In2Cu2Pt3Ir in Fmmm, orthorhombic
functional: r2SCAN
magnetic moment per atom: 0.00 Bohr magnetons per atom

ErCuO2 in P63/mmc
functional: HSE06
remark: 4f moments left out
magnetic moment per atom: 0.00 Bohr magnetons per atom

LiTlBa2Mg4W2O8(PO4)4 in C2
functional: r2SCAN
magnetic moment per atom: 0.00 Bohr magnetons per atom

Sc3SbS3 in I4132
functional: r2SCAN
magnetic moment per atom: 0.00 Bohr magnetons per atom